First-principles data

Cu3SbSe4 [P-43m], P substituting for Se, 1 in 16 | r2SCAN | density of states within about 0.4 eV of the Fermi level: 0.424 states/eV per atom
Zr6AgIn [Pm-3], Ga_In, 1-in-4 replacement | HSE06 | density of states within about 0.4 eV of the Fermi level: 0.731 states/eV per atom
Pt2B [P63/mmc], Ru substituting for Pt, 1 in 16 | BLYP | density of states within about 0.4 eV of the Fermi level: 0.506 states/eV per atom
TiNbCSn [P-6m2] | BEEF-vdW | density of states within about 0.4 eV of the Fermi level: 0.563 states/eV per atom
Ni3Au2CuSn6 [P-31m], neutral Au_i, cell size N_atoms = 36 | r2SCAN+rVV10 | density of states within about 0.4 eV of the Fermi level: 0.388 states/eV per atom
CrPd12Sn3 [P4/mmm], neutral V_Sn (site 2 of 2), cell size N_atoms = 32 | PBEsol | density of states within about 0.4 eV of the Fermi level: 0.783 states/eV per atom | spin polarisation near the Fermi level: 25.47 % | net spin moment of the cell: 5.082 μB | largest spin moment on one atom: 2.838 μB
ZrCu4Al8 [C2/m] | r2SCAN+D3(BJ) | density of states within about 0.4 eV of the Fermi level: 0.306 states/eV per atom
MnNi6Ga [P4/mmm] | optPBE-vdW | density of states within about 0.4 eV of the Fermi level: 1.039 states/eV per atom | spin polarisation near the Fermi level: -0.74 % | largest spin moment on one atom: 3.137 μB
ScPdP [P31m], Au substituting for Pd, 1 in 9 | LDA (remark: doubtful: the average over energy may be far from the value at the Fermi level itself, and can even change the other way) | density of states within about 0.4 eV of the Fermi level: 0.236 states/eV per atom
Cu2SnTe3 [Cm], Pb_Sn, 1-in-5 replacement | SCAN+rVV10 | density of states within about 0.4 eV of the Fermi level: 0.249 states/eV per atom
La6Cu3Zn10In2Ga9 [P2], near configuration | optPBE-vdW (remark: doubtful: the average over energy may be far from the value at the Fermi level itself, and can even change the other way) | density of states within about 0.4 eV of the Fermi level: 0.407 states/eV per atom
CaIn2Ga2 [I4/mmm], neutral V_In, cell size N_atoms = 25 | HSE06 | density of states within about 0.4 eV of the Fermi level: 0.271 states/eV per atom
LaYCo4 [Pmmm], Ni substituting for Co (site 2 of 2), 1 in 16 | TASK | density of states within about 0.4 eV of the Fermi level: 0.658 states/eV per atom | spin polarisation near the Fermi level: -38.17 % | net spin moment of the cell: 18.13 μB | largest spin moment on one atom: 1.581 μB
Ir3Pt [P4/mmm], Fe_Pt, 1-in-8 replacement | PBEsol | density of states within about 0.4 eV of the Fermi level: 1.019 states/eV per atom | spin polarisation near the Fermi level: 1.46 % | net spin moment of the cell: 2.999 μB | largest spin moment on one atom: 2.831 μB
SrRh3Zn2 [P6/mmm] | LDA | density of states within about 0.4 eV of the Fermi level: 1.084 states/eV per atom
full-Heusler HfNi2Sn, Nb_Hf, 1-in-8 replacement | PBEsol | density of states within about 0.4 eV of the Fermi level: 0.512 states/eV per atom
Ta3Mo5 [I4mm], neutral Ta vacancy (next to 8 Mo and 6 Ta), 32-atom cell | PBEsol | density of states within about 0.4 eV of the Fermi level: 0.636 states/eV per atom
WGe2 [I4/mmm], Ag_Ge, 1-in-18 replacement | PBEsol | density of states within about 0.4 eV of the Fermi level: 0.337 states/eV per atom
Y4AgSeS2 [P2/m], neutral Se-on-Ag antisite, 32-atom cell | r2SCAN+SOC | density of states within about 0.4 eV of the Fermi level: 0.467 states/eV per atom
CrTa2NbC4 [R3m], Sn_Nb, 1-in-4 replacement | OFR2 | density of states within about 0.4 eV of the Fermi level: 0.359 states/eV per atom | spin polarisation near the Fermi level: 7.82 % | net spin moment of the cell: 8.555 μB | largest spin moment on one atom: 2.289 μB
Sc2TiN3 [I4/mmm], P_N (next to 5 Sc and 1 Ti), 1-in-15 replacement | HSE06 | density of states within about 0.4 eV of the Fermi level: 0.177 states/eV per atom
Fe6Co4PdNi [P4mm] | HSEsol (remark: doubtful: the cell isn't fully relaxed) | density of states within about 0.4 eV of the Fermi level: 0.291 states/eV per atom | spin polarisation near the Fermi level: -27.81 % | largest spin moment on one atom: 3.434 μB
hexagonal Nb5Si3 | HSEsol+SOC (remark: doubtful: the average over energy may be far from the value at the Fermi level itself, and can even change the other way) | density of states within about 0.4 eV of the Fermi level: 0.488 states/eV per atom
Sc3Zn2Ga [P4/mmm], neutral Sc_Zn, cell size N_atoms = 24 | r2SCAN+D3(BJ)+SOC | density of states within about 0.4 eV of the Fermi level: 0.875 states/eV per atom
In2Ga2N3As [P3m1] | LDA | density of states within about 0.4 eV of the Fermi level: 0.076 states/eV per atom
FeRh2Al3 [P4/mmm] | r2SCAN | density of states within about 0.4 eV of the Fermi level: 0.459 states/eV per atom
Nb2VCN2 [P3m1], neutral V vacancy (next to 3 C and 3 N), 48-atom cell | r2SCAN | density of states within about 0.4 eV of the Fermi level: 0.387 states/eV per atom
La4AsTe3 [I4/mmm], Cl_Te (site 1 of 2), with 8.33% chlorine | TASK | density of states within about 0.4 eV of the Fermi level: 0.509 states/eV per atom
Zr3Ge [P1], neutral Zr_i, cell size N_atoms = 32 | PBEsol | density of states within about 0.4 eV of the Fermi level: 0.923 states/eV per atom
YHfCo4 [F-43m], Lu_Y, 1-in-4 replacement | r2SCAN | density of states within about 0.4 eV of the Fermi level: 0.782 states/eV per atom | spin polarisation near the Fermi level: -36.49 % | largest spin moment on one atom: 1.324 μB
Zr2Nb2WC5 [Cm], neutral V_C (site 2 of 5), cell size N_atoms = 30 | r2SCAN | density of states within about 0.4 eV of the Fermi level: 0.293 states/eV per atom
Ti4NbVSi4 [P4/m] | PBEsol | density of states within about 0.4 eV of the Fermi level: 0.560 states/eV per atom | energy of mixing from Ti2NbSi2 and Ti2VSi2 in the P4/mbm structure: 6.554 meV/atom